Calculated properties

r²SCAN gives cubic Cs3SbBr6 [Fm-3m, cubic] (element: Sb) a span of antimony-121 isomer shifts δ over all sites of 0.00 mm/s and a ¹²¹Sb quadrupole coupling constant of 0.00 mm/s.
r²SCAN gives triclinic SbPSO7 [P1, triclinic] (element: Sb) a span of antimony-121 isomer shifts δ over all sites of 0.00 mm/s and a ¹²¹Sb quadrupole coupling constant of 13.19 mm/s.